Calculated properties

| formula | space group | theory | result |
|---|---|---|---|
| cubic La₃Tl | Pm-3m | r2SCAN meta-GGA | total DOS at the Fermi energy calculated with SOC 1.12 per eV per atom |
| Tl3La2NpTe6 | C2/m | r2SCAN+rVV10 | electron effective mass 0.88 mₑ |
| tetragonal Ag₂ZnGeTe₄ | I-4 | HSE06 hybrid DFT | calculated E_gap 0.90 eV |
| NbRh3Ga2 | P4/mmm | r2SCAN meta-GGA | number of electrons in occupied 4p states per Ga atom 2.1; occupied Ga 4p band center relative to the Fermi level -4.46 eV |